Computed values

Calculations on tetragonal In₂GeS [I4̄2d, no. 122] with r²SCAN+rVV10 yield an E_f of -0.33 eV/atom.
With r2SCAN meta-GGA, we obtain for tetragonal Ta₄CoBe [P4/mcc, no. 124] an E_f of -0.16 eV/atom.